CdNi4Ca4 in C2/m, monoclinic by HISS -> density of states within about 0.2 eV of the Fermi level 0.344 states/eV per atom